| Crystal | Case | Method | Remark | ΔH_298K for the reaction [eV] |
|---|---|---|---|---|
| reaction MoOF4(g) + 19/9 CH3CH(CH3)OH(g) → Mo(s) + 2 CH3C(CH3)O(g) + 1/3 CO2(g) + 4/9 H2O(g) + 4 HF(g) | - | CCSD(T) with measured sublimation enthalpies | - | 1.09 |
| the reaction Ru(MeCp)2(g) + 10/3 HCHO(g) → Ru(s) + 6 C2H2(g) + 10/3 CO(g) + 13/3 H2(g) | - | ωB97M-V with measured sublimation enthalpies | this method missed its lab check | 12.97 |
| reaction Rh(acac)3(g) + 6 chd(g) → Rh(s) + 11/2 C6H6(g) + 6 CH3C(CH2)OH(g) | acac: acetylacetonate, chd: 1,3-cyclohexadiene | ωB97M-V with measured sublimation enthalpies | this method missed its lab check | -1.76 |